ωB97X-D3(BJ) gives gaseous Al(Me-amd)Cl2 (Me-amd: N,N'-dimethylacetamidinate) an electric dipole magnitude of 6.82 D.
PBE0-D3(BJ) predicts that gaseous GaEt3(NH3) has a dipole moment of the molecule, μ of 3.68 D, a HOMO energy level of -6.26 eV, a computed energy difference between the LUMO and the HOMO of 5.49 eV, a ZPE of 608.5 kJ/mol, a S⦵(298 K) of 500 J/(mol K) and a calculated harmonic wavenumber of the strongest IR absorption band of 3013 1/cm.
scalar-relativistic r2SCAN gives an isolated pair of neutral B and Zr atoms (lowest electronic state found, positive if the Zr end is positive) a permanent dipole moment (PDM) at R = 0.9 Å of 4.11 D, a permanent dipole moment (PDM) at R = 1 Å of 4.68 D, a permanent dipole moment (PDM) at R = 1.1 Å of 1.40 D, a permanent dipole moment (PDM) at R = 1.2 Å of 3.73 D, a permanent dipole moment (PDM) at R = 1.3 Å of 4.90 D and a permanent dipole moment (PDM) at R = 1.4 Å of 5.48 D.
PBE0-D3(BJ) predicts that gaseous Zn(vinyl)2 has a dipole moment of the molecule, μ of 0.10 D, a HOMO energy level of -7.41 eV, a computed energy difference between the LUMO and the HOMO of 6.66 eV, a ZPE of 218.1 kJ/mol, a S⦵(298 K) of 352 J/(mol K) and a calculated harmonic wavenumber of the strongest IR absorption band of 994 1/cm.